- gaseous AuCl(PMe3), name: chloro(trimethylphosphine)gold: G0W0@ωB97X-D3(BJ)//ωB97X-D3(BJ) (remark: not checked against measurements) E_B of occupied level 13 (numbered from the HOMO, degenerate levels grouped) 22.7 eV, E_B of occupied level 14 (numbered from the HOMO, degenerate levels grouped) 23.5 eV, E_B of occupied level 15 (numbered from the HOMO, degenerate levels grouped) 25.5 eV
- gaseous Al(nPr)Cl, name: chloro(propyl)aluminium: G0W0@ωB97X-D3(BJ)//ωB97X-D3(BJ) (remark: not checked against measurements) E_B of occupied level 13 (numbered from the HOMO, degenerate levels grouped) 19.6 eV, E_B of occupied level 14 (numbered from the HOMO, degenerate levels grouped) 22.2 eV, E_B of occupied level 15 (numbered from the HOMO, degenerate levels grouped) 24.7 eV, E_B of occupied level 16 (numbered from the HOMO, degenerate levels grouped) 24.8 eV
- gaseous TiF4(PMe3), name: tetrafluoro(trimethylphosphine)titanium: G0W0@ωB97X-D3(BJ)//ωB97X-D3(BJ) (remark: not checked against measurements) E_B of occupied level 13 (numbered from the HOMO, degenerate levels grouped) 16.2 eV, E_B of occupied level 14 (numbered from the HOMO, degenerate levels grouped) 18.7 eV, E_B of occupied level 15 (numbered from the HOMO, degenerate levels grouped) 23.3 eV, E_B of occupied level 16 (numbered from the HOMO, degenerate levels grouped) 25.1 eV, E_B of occupied level 17 (numbered from the HOMO, degenerate levels grouped) 35.1 eV, E_B of occupied level 18 (numbered from the HOMO, degenerate levels grouped) 35.7 eV
- gaseous Mo(C4H6)(CO)2, name: (butadiene)dicarbonylmolybdenum: G0W0@ωB97X-D3(BJ)//ωB97X-D3(BJ) (remark: not checked against measurements) E_B of occupied level 13 (numbered from the HOMO, degenerate levels grouped) 17.6 eV, E_B of occupied level 14 (numbered from the HOMO, degenerate levels grouped) 17.9 eV, E_B of occupied level 15 (numbered from the HOMO, degenerate levels grouped) 18.2 eV, E_B of occupied level 16 (numbered from the HOMO, degenerate levels grouped) 20.8 eV, E_B of occupied level 17 (numbered from the HOMO, degenerate levels grouped) 23.2 eV, E_B of occupied level 18 (numbered from the HOMO, degenerate levels grouped) 25.7 eV